Simulation summary

crystal; symmetry; system; theory; result
copper niobium telluride CuNbTe₂; #186; partner: Mg(0001); r2SCAN+rVV10; "r2SCAN+rVV10 work of adhesion Wad with Mg(0001) 0.64 J/m2; wetting ratio with the magnesium (0001) surface calculated using r2SCAN with the rVV10 van der Waals correction 0.451; interfacial energy γ with the magnesium (0001) surface calculated using r2SCAN+rVV10 0.53 J/m2"
NaBeSb; P63/mmc; -; r2SCAN+rVV10; "r2SCAN+rVV10 work of adhesion Wad with Mg(0001) 0.34 J/m2; interfacial energy γ with the magnesium (0001) surface calculated using r2SCAN+rVV10 0.92 J/m2; wetting ratio with the magnesium (0001) surface calculated using r2SCAN with the rVV10 van der Waals correction 0.238"
Ga₄GeSb₂Se; #121; -; r2SCAN+rVV10; r2SCAN+rVV10 work of adhesion Wad with Mg(0001) 1.03 J/m2
NaPd4Zn8; I4/mmm; partner: Mg(0001), face: (1 0 0); r2SCAN+rVV10; "r2SCAN+rVV10 work of adhesion Wad with Mg(0001) 2.04 J/m2; wetting ratio with the magnesium (0001) surface calculated using r2SCAN with the rVV10 van der Waals correction 1.439"
Zr₄BN; #74; -; r2SCAN+rVV10; r2SCAN+rVV10 work of adhesion Wad with Mg(0001) 2.64 J/m2
zirconium boride Zr₂B; #166; -; r2SCAN+rVV10; "r2SCAN+rVV10 work of adhesion Wad with Mg(0001) 2.72 J/m2; wetting ratio with the magnesium (0001) surface calculated using r2SCAN with the rVV10 van der Waals correction 1.922"
lithium mercury antimonide Li₄Hg₃Sb; #139; -; r2SCAN+rVV10; "r2SCAN+rVV10 work of adhesion Wad with Mg(0001) 0.99 J/m2; wetting ratio with the magnesium (0001) surface calculated using r2SCAN with the rVV10 van der Waals correction 0.70"
rock-salt VC; -; -; r2SCAN+rVV10; "r2SCAN+rVV10 work of adhesion Wad with Mg(0001) 1.83 J/m2; interfacial energy γ with the magnesium (0001) surface calculated using r2SCAN+rVV10 0.59 J/m2; wetting ratio with the magnesium (0001) surface calculated using r2SCAN with the rVV10 van der Waals correction 1.294"